Computed values

Mn3Sn2V(PO4)6 (R3) was studied in r2SCAN+U shifted to the HSE06 gap, where its no(589 nm) equals 2.08 and its refractive index for 589 nm light polarised parallel to the c-axis equals 2.06.

Within r2SCAN shifted to the HSE06 gap, Cu₂TeSeS₂ (Cmc2₁, No. 36) is found to have a n (E ∥ a, λ = 589 nm) of 4.59, a refractive index along the b axis at 589 nm of 3.23 and a refractive index for 589 nm light polarised parallel to the c-axis of 4.38.

Li₃Mg₂PuO₆ (C2/m, No. 12) was studied in r2SCAN shifted to the HSE06 gap, where its principal refractive index at 589 nm (axis inclined 29° to c) equals 1.86, its refractive index along the b axis at 589 nm equals 1.94 and its RI at 589 nm (vibration direction 11° from a) equals 1.98.

Within r2SCAN shifted to the HSE06 gap, TmAc₃P₂N₆ (P-3m1, No. 164) is found to have a no(589 nm) of 2.79 and a refractive index for 589 nm light polarised parallel to the c-axis of 2.82.

C₉H₇N₃OS (P-1, No. 2) was studied in r2SCAN+rVV10 shifted to the HSE06 gap, where its real part of the refractive index at 589 nm with the electric field 42° off the b axis equals 1.54, its RI at 589 nm (vibration direction 10° from a) equals 2.09 and its principal refractive index at 589 nm (axis inclined 24° to c) equals 2.59.

KGdZnTe₃ (Cmcm, No. 63) was studied in r2SCAN+rVV10 shifted to the HSE06 gap, where its n (E ∥ a, λ = 589 nm) equals 3.07, its refractive index along the b axis at 589 nm equals 2.76 and its refractive index for 589 nm light polarised parallel to the c-axis equals 2.99.

K₃PmSm₂O₆ (C2/m, No. 12) was studied in r2SCAN shifted to the HSE06 gap, where its refractive index at 589 nm normal to the ab plane equals 1.80, its n (E ∥ a, λ = 589 nm) equals 1.89 and its refractive index along the b axis at 589 nm equals 1.89.

CuC10N2H8Cl4 (P-1) was studied in r2SCAN+rVV10 shifted to the HSE06 gap, where its RI at 589 nm (vibration direction 16° from a) equals 1.62, its real part of the refractive index at 589 nm with the electric field 42° off the b axis equals 1.83 and its principal refractive index at 589 nm (axis inclined 28° to c) equals 1.94.

As measured, YMnO3 (hexagonal, P63cm) has a refractive index of 4 (far infrared, 15 to 50 cm-1, far-infrared transmission). Within r2SCAN+U shifted to the HSE06 gap, orthorhombic YMnO3 (Pnma) is found to have a n (E ∥ a, λ = 589 nm) of 2.38, a refractive index along the b axis at 589 nm of 2.27 and a refractive index for 589 nm light polarised parallel to the c-axis of 2.49.

Within r2SCAN+rVV10 shifted to the HSE06 gap, SrAgBiS₃ (P2₁/m, No. 11) is found to have a RI at 589 nm (vibration direction 30° from a) of 2.99, a principal refractive index at 589 nm (axis inclined 16° to c) of 3.08 and a refractive index along the b axis at 589 nm of 3.13.

Within r2SCAN+rVV10 shifted to the HSE06 gap, Rb₂MgCdBi₂ (P-4m2, No. 115) is found to have a no(589 nm) of 4.09 and a refractive index for 589 nm light polarised parallel to the c-axis of 3.67.

Within r2SCAN shifted to the HSE06 gap, Na₂CaAsF (P4/mmm, No. 123) is found to have a no(589 nm) of 3.37 and a refractive index for 589 nm light polarised parallel to the c-axis of 2.55.